{"formula": "rubidium lanthanum erbium selenide (Rb3La2ErSe6)", "sg": "No. 12", "xc": "r2SCAN+rVV10 shifted to the HSE06 gap", "RI (λ = 589 nm, ⊥ ab plane)": 2.27, "refractive index n_b at 589 nm": 2.43, "real part of the refractive index for E ∥ a at 589 nm": 2.43}
{"formula": "PaZrI6", "sg": "P-31m", "xc": "r2SCAN+rVV10 shifted to the HSE06 gap", "refractive index at 589 nm (E ⊥ c)": 2.30, "c-axis refractive index at 589 nm": 5.25}
{"formula": "potassium molybdenum oxide (K2Mo3O10)", "sg": "No. 15", "xc": "r2SCAN shifted to the HSE06 gap", "n(589 nm) at 20° from the a axis": 1.96, "refractive index n_b at 589 nm": 1.98, "refractive index n for 589 nm light polarised at 28° to the c axis": 2.02}
{"formula": "Ba8AuBi5", "sg": "I-4", "xc": "r2SCAN shifted to the HSE06 gap with spin–orbit coupling", "refractive index at 589 nm (E ⊥ c)": 3.06, "c-axis refractive index at 589 nm": 3.08}
{"formula": "Ra3SrPo4", "sg": "No. 65", "xc": "r2SCAN+rVV10 shifted to the HSE06 gap", "real part of the refractive index for E ∥ a at 589 nm": 2.79, "refractive index n_b at 589 nm": 2.79, "c-axis refractive index at 589 nm": 2.78}
{"formula": "rubidium lanthanum samarium oxide (Rb2LaSmO4)", "sg": "No. 10", "xc": "r2SCAN shifted to the HSE06 gap", "RI (λ = 589 nm, ⊥ ab plane)": 1.82, "refractive index n_b at 589 nm": 1.91, "real part of the refractive index for E ∥ a at 589 nm": 1.91}
{"formula": "Ca2ZnSnF8", "sg": "P2/m", "xc": "r2SCAN shifted to the HSE06 gap", "n(589 nm) at 30° from the a axis": 1.65, "refractive index n for 589 nm light polarised at 35° to the c axis": 1.67, "refractive index n_b at 589 nm": 1.68}
{"formula": "mercury manganese bromide (HgMnBr4)", "sg": "No. 166", "xc": "r2SCAN+U+rVV10 shifted to the HSE06 gap", "refractive index at 589 nm (E ⊥ c)": 2.18, "c-axis refractive index at 589 nm": 2.15}
{"formula": "Li4AlCr3O8", "sg": "P-1", "xc": "r2SCAN+U shifted to the HSE06 gap", "n (λ = 589 nm, E ⊥ ac)": 1.88, "n(589 nm) at 4° from the a axis": 2.01, "refractive index n for 589 nm light polarised at 4° to the c axis": 2.02}
{"formula": "molybdenum oxide (MoO3)", "sg": "No. 173", "xc": "r2SCAN shifted to the HSE06 gap", "refractive index at 589 nm (E ⊥ c)": 2.65, "c-axis refractive index at 589 nm": 2.40, "observed": "MoO3 (Pnma): refractive index 2.3"}
{"formula": "CsK3Tl2Cl6", "sg": "C2/m", "xc": "r2SCAN+rVV10 shifted to the HSE06 gap", "refractive index n for 589 nm light polarised at 49° to the c axis": 1.76, "refractive index n_b at 589 nm": 1.76, "n(589 nm) at 34° from the a axis": 1.77}
{"formula": "ordered Sn0.5Ge0.5Se", "sg": "No. 11", "xc": "r2SCAN+rVV10 shifted to the HSE06 gap", "n(589 nm) at 22° from the a axis": 4.36, "refractive index n_b at 589 nm": 4.98, "refractive index n for 589 nm light polarised at 22° to the c axis": 5.17}